Computed values

Formula & Symmetry & System & Theory & Remark & Energy of formation [eV] \\
\hline
MgPbSeTe & R3m, no. 160 & neutral selenium vacancy (VSe), 28-site supercell, all Δμ = 0 relative to the elemental phases & SevenNet-l3i5 (machine-learned potential) & - & 2.10 \\
Ti$_{2}$CN & Pmmn, no. 59 & neutral carbon vacancy (VC), 32-site supercell, all Δμ = 0 relative to the elemental phases & PET-MAD-S 1.6 (machine-learned potential) & - & 1.24 \\
CdGe$_{2}$Li$_{2}$Si & R3m, rhombohedral & neutral antisite Ge on the Si sublattice, pure-element reservoirs, 24-atom supercell & DFT (LDA) & doubtful: it includes the strain energy of another functional's geometry & -0.31 \\
TiTa$_{2}$NbAl$_{12}$ & Pmmm, no. 47 & neutral tantalum-on-aluminum antisite (TaAl) (site 6 of 6), 32-site supercell, all Δμ = 0 relative to the elemental phases & DFT-PBE & - & 1.49 \\